First-principles data

Q: What does DFT (r2SCAN) give for Al₄AsAu₃Ba₂ (space group P-4m2)?
A: The formation energy is -0.66 eV atom⁻¹.